Simulation summary

Mn4 O5 Pb1 (R-3m)
functional: r²SCAN with spin-orbit coupling in second variation
orbital magnetic moment of the most magnetic atom (r2SCAN): 0.001 μB

As6 Cs3 Fe4 Mn2 (Immm)
functional: DFT-r2SCAN
maximum on-site magnetic moment: 3.69 μB
magnetization: 0.00 T
spin polarization ratio at the Fermi energy (absolute value): 0.0 %
energetic preference for ferromagnetism over the lowest-lying alternative ordering: -396.7 meV per magnetic atom